DFT results

We ran RPBE on interstitial carbon at the coincidence interface joining Si-terminated CoSi2(111) and N-terminated WC-type TaN(0001) (1 solute per 0.86 nm², 7:12 surface unit cell match, twist angle 10.9°, TaN strain -2.2% and -2.2%) (remark: not checked against measurements; an idealized interface, with no sites tried inside the TaN; it's nearly two separate defects in one place; a lower structure may exist; the clean interface may be only metastable) and found that its segregation energy from its most stable form, which pushes one Co off its site into an interstice, in bulk CoSi2 (negative if bound) (most stable site) is -2.46 eV.